Fe2Co4Ni (space group C2/m) | PET-OMat-S (machine-learned potential) | ΔE<sub>f</sub>: 0.0 eV atom⁻¹
CaAu<sub>2</sub>O<sub>4</sub> (space group I4<sub>1</sub>/a) | PBEsol | ΔE<sub>f</sub>: -1.2 eV atom⁻¹
cupric oxide (space group P4<sub>2</sub>/mmc) | PBEsol (remark: doubtful: it includes the strain energy of another functional's geometry) | ΔE<sub>f</sub>: -0.6 eV atom⁻¹; vs expt.: CuO (tenorite, C2/c): formation enthalpy = -157.3 kJ/mol (298 K)
CdI2-type hafnium disulfide | r2SCAN+D3(BJ) | ΔE<sub>f</sub>: -1.9 eV atom⁻¹
Ca<sub>3</sub>ZnO<sub>4</sub> (space group P-43m) | r2SCAN | ΔE<sub>f</sub>: -2.6 eV atom⁻¹
CdHgSTe (space group R3m) | PBE (remark: doubtful: it includes the strain energy of another functional's geometry) | ΔE<sub>f</sub>: -0.3 eV atom⁻¹
Mg7ZnS6SeTe (space group Cm) | PBEsol | ΔE<sub>f</sub>: -1.2 eV atom⁻¹
ScAl<sub>5</sub>N<sub>6</sub> (space group P31m) | PBE | ΔE<sub>f</sub>: -1.4 eV atom⁻¹
W<sub>2</sub>MoTeS<sub>3</sub>Se<sub>2</sub>, sheet | r2SCAN | ΔE<sub>f</sub>: -0.7 eV atom⁻¹
NbSn<sub>3</sub>S<sub>8</sub> (space group P-3m1) | r2SCAN+rVV10 (remark: doubtful: it includes the strain energy of another functional's geometry) | ΔE<sub>f</sub>: -0.7 eV atom⁻¹
NbTa3O8 (space group P2/m) | r2SCAN (remark: doubtful: it includes the strain energy of another functional's geometry) | ΔE<sub>f</sub>: -2.8 eV atom⁻¹
MnPtSe<sub>4</sub>, sheet | LDA (remark: doubtful: it includes the strain energy of another functional's geometry) | ΔE<sub>f</sub>: -0.2 eV atom⁻¹